| Formula | Symmetry | System | Method | Mean distance to the nearest neighbour [Å] | Distance between the film's outermost nuclei [Å] | Shortest distance between two atoms [Å] |
|---|---|---|---|---|---|---|
| SrLaPt2As2(11-20) slab | P-3m1, trigonal | 8.6 Å film | r2SCAN | 2.663 | 6.871 | 2.438 |